At the r2SCAN level, Al<sub>5</sub>Co<sub>2</sub>Ni<sub>2</sub>Rh [Amm2] shows a density of states within about 0.4 eV of the Fermi level of 0.461 states/eV per atom.